According to DFT-PBE, the (001) surface of Ni3Al4 (C2/m) (9.1 Å film) has a surface formation energy of 1.39 J/m^2. At the MACE-MPA-0 (machine-learned potential) level, a two-dimensional crystal of MgGeTi2O6 shows an E_form of -2.65 eV per atom. According to WC, Ga substituting for Ge in Ti4Si3Ge (Fmmm) (1 in 4) (remark: doubtful: it includes the strain energy of another functional's geometry) has a ΔE_sub of 0.00 eV. At the DFT-PBEsol level, the ScGaO3(100) surface (C2/m) (12.5 Å film) shows an IP of 6.51 eV.